We ran PET-OMAD-S (machine-learned potential) on germanium-site bismuth in GeSb2Se2Te2 (R3m) (on 1 of 4 sublattice sites) (remark: doubtful: it includes the strain energy of another functional's geometry) and found that its substitution energy is -0.27 eV.
When Li2Ga2TaVS8 (C2/m) is calculated with MACE-MPA-0 (machine-learned potential), the formation energy is -0.88 eV per atom.
When intermetallic La5Bi3 (P6_3/mcm) is calculated with PBE+D3(BJ) (remark: doubtful), the density of states within about 0.4 eV of the Fermi level is 0.919 states/eV per atom.
When calcium nitride chloride(11-20) surface (R-3m) (slab thickness = 10.9 Å) is calculated with r2SCAN+D3(BJ)-ATM, the electron affinity is 1.37 eV.
When hafnium silicate(010) surface (Cmmm) (slab thickness = 13.0 Å) is calculated with DFT (LDA) (remark: doubtful: it includes the strain energy of another functional's geometry), the surface energy is 1.56 J/m².
We ran HSE06@PBE on the (100) face of cesium palladium iodide Cs2PdI6 (I4/mmm) (slab thickness = 4.4 Å) and found that its calculated band gap is 1.74 eV.
We ran PBE+D3(BJ) on a 2D slab of scandium gallium sulfide ScGaS3 (P3m1) (1L nanosheet) (remark: doubtful) and found that its electron affinity is 3.93 eV.
We ran DFT-PBEsol on a neutral Zn-on-Sn antisite in Cu2ZnSnS4 (I-42m) (32-atom cell) and found that its calculated widest gap near the Fermi level is 0.393 eV and its calculated gap between filled and empty levels is 0.000 eV.
We ran DFT-r2SCAN on wurtzite cadmium sulfide(11-20) surface (slab thickness = 6.2 Å) and found that its calculated smallest direct gap is 2.437 eV. In experiments on bulk CdS (P63mc), the band gap is 2.42 eV (bulk).
When a neutral sulfur vacancy (site 3 of 5) in 15R-zinc sulfide (R3m) (supercell size: 40 atoms) is calculated with DFT-PBEsol, the mean outward shift of the defect site's first shell of neighbours is -0.234 Å and the largest shift of a host atom is 0.575 Å.
When the (110) surface of SnPb2S3 (I4/mmm) (11.9 Å film) is calculated with SevenNet-l3i5 (machine-learned potential), the surface energy is 0.08 J/m².
When the (010) face of tungsten molybdenum oxide WMoO5 (Amm2) (slab thickness = 7.5 Å) is calculated with DFT-PBEsol, the surface energy is 0.88 J/m².
We ran rVV10 on rucklidgeite (PbBi2Te4) and found that its mean electron effective mass is 0.10 electron masses.
We ran r2SCAN+D3(BJ) on antimony-site selenium in In3As2Sb (I-4m2) (on 1 of 5 sublattice sites) (remark: doubtful: it includes the strain energy of another functional's geometry) and found that its substitution energy is -0.68 eV.
We ran SevenNet-l3i5 (machine-learned potential) on neutral antisite aluminum on the scandium sublattice in scandium aluminum nitride Sc2AlN3 (P-3m1) (relative to the pure elements, supercell of 24 atoms) and found that its formation energy is 2.01 eV.
When a (111)-oriented film of zirconium (ca. 10 Å thick, outermost zirconium exchanged for hafnium) is calculated with DFT-PBEsol, the work function is 4.47 eV.